First-principles data

| Crystal | Symmetry | Case | Functional | Result |
|---|---|---|---|---|
| CuAuAg2 | P4/mmm, #123 | - | MACE-MPA-0 (machine-learned potential) | shear modulus (Hill average) 27.91 GPa; Young's modulus (Hill average) 76.70 GPa; elastic constant C11 148.3 GPa; elastic constant C12 67.09 GPa; elastic constant C13 92.92 GPa; elastic constant C33 112.7 GPa |
| GaInAsSb | Pmm2, #25 | uniaxially strained by -4.5% along [100] | PBEsol | energy relative to the unstrained cell 12.51 meV/atom; uniaxial stress, positive in tension -3.189 GPa |